DFT results

According to r²SCAN+rVV10, AuMnTe2 (No. 166) has a density of states at the Fermi level of 0.24 per eV per atom.
At the r2SCAN level, PdTa2 (No. 69) shows a density of states at the Fermi level of 0.74 per eV per atom.
According to r2SCAN, Ni2HfLaSi2 (No. 164) has a density of states at the Fermi level of 0.52 per eV per atom.
According to r2SCAN, Zn4Pd3Mg2 (No. 12) has a density of states at the Fermi level of 0.27 per eV per atom.
At the r2SCAN level, Sn2Pt3Ge2 (No. 12) shows a density of states at the Fermi level of 0.33 per eV per atom.
According to r2SCAN, ordered Hf0.5Zr2.5Al (No. 55) has a density of states at the Fermi level of 0.70 per eV per atom.
At the r2SCAN level, In6Tb11Ge4 (No. 139) shows a density of states at the Fermi level of 0.40 per eV per atom.
According to r2SCAN, RuLaPF (No. 129) has a density of states at the Fermi level of 0.54 per eV per atom.
At the r2SCAN level, Cu2BaSbAs (No. 129) shows a density of states at the Fermi level of 0.38 per eV per atom.
At the r2SCAN level, Sn3Au3Ca (No. 11) shows a density of states at the Fermi level of 0.36 per eV per atom.
At the r2SCAN level, Zn2CuTi3 (No. 123) shows a density of states at the Fermi level of 0.56 per eV per atom.
At the r2SCAN level, GaIn2Ag (No. 123) shows a density of states at the Fermi level of 0.34 per eV per atom.
At the r²SCAN+rVV10 level, CuBaSb2 (No. 63) shows a density of states at the Fermi level of 0.28 per eV per atom.
According to r2SCAN, GaIrZr4 (No. 124) has a density of states at the Fermi level of 1.09 per eV per atom.
At the r2SCAN level, Au2Mg9Sr (No. 141) shows a density of states at the Fermi level of 0.46 per eV per atom.
According to r2SCAN, Ga5Cu3La2 (No. 115) has a density of states at the Fermi level of 0.38 per eV per atom.
At the r²SCAN+rVV10 level, NpSe3 (No. 11) shows a density of states at the Fermi level of 0.10 per eV per atom.
At the r2SCAN level, LaNiCu2 (Cmcm) shows a density of states at the Fermi level of 0.51 per eV per atom.
At the r2SCAN level, Sn4AuRh3Sr2 (No. 115) shows a density of states at the Fermi level of 0.57 per eV per atom.
According to r2SCAN, In2PdY (No. 107) has a density of states at the Fermi level of 0.36 per eV per atom.
According to r2SCAN, Sn2NiLa (No. 63) has a density of states at the Fermi level of 0.47 per eV per atom.
According to r2SCAN, Rh4ScSi2 (No. 62) has a density of states at the Fermi level of 0.39 per eV per atom.
At the r2SCAN level, ZnRu2Hf (No. 123) shows a density of states at the Fermi level of 0.77 per eV per atom.
According to r2SCAN, Cu13Fe2Ge2S16 (P-43m) has a density of states at the Fermi level of 0.38 per eV per atom.